DFT results

| Compound | Symmetry | Case | Method | Result |
|---|---|---|---|---|
| ScSbO4 | I-4m2 | - | r²SCAN | net spin moment 0.00 μB per atom |
| Si15As11 | P2/m | - | r²SCAN | atomic volume 25.1 Å3/atom |
| Ti8C5 | R-3m | - | r²SCAN | modulus of elasticity in shear 123 GPa; E-modulus 301 GPa |
| AlSbAs2 | Pnma | (001)-oriented surface | r2SCAN+rVV10 | ionisation energy 4.93 eV |
| Ba3AlCSb2H | Pbca | - | a learned potential, on a structure that the potential relaxed and DFT didn't | mean atomic volume of the structure optimised with a machine-learned potential and not with DFT 28.23 Å3/atom; MLIP formation energy (MLIP-relaxed structure, no DFT relaxation) -0.692 eV atom⁻¹; MLIP energy above competing phases (MLIP-relaxed structure, no DFT relaxation) 204 meV per atom |
| AlAsO4 | I-4 | - | r²SCAN | r2SCAN-BTE phonon thermal conductivity at room temperature, maximised over all directions 8.55 W/mK |
| LiAlB4 | P6/mmm | (0001)-oriented surface | r²SCAN | surface energy per unit area 1.08 J/m2 |
| RhH3 | P4/nmm | - | r2SCAN, intrinsic part, bands filled at 300 K | r2SCAN SHC 21 ħ/e S/cm; r²SCAN intrinsic SHC for a spin current polarized along its flow direction 17 ħ/e S/cm |
| In8Al | I4/mmm | - | r²SCAN | density ρ 6.90 g/cc; E_coh per atom 2.47 eV atom⁻¹; D(EF) 0.49 per eV per atom |
| Ba8AgP5 | P222_1 | - | r²SCAN | modulus of elasticity in shear 18 GPa; E-modulus 44 GPa |
| NbSb3O7 | P-1 | - | r2SCANh | electronic dielectric constant 5.20; lowest Γ-point optical vibrational wavenumber -121 1/cm; frequency of the highest optical mode at the Γ point (LO–TO splitting included) 872 1/cm |
| CrB4 | Pnnm | - | r²SCAN | ΔHf -0.27 eV atom⁻¹ |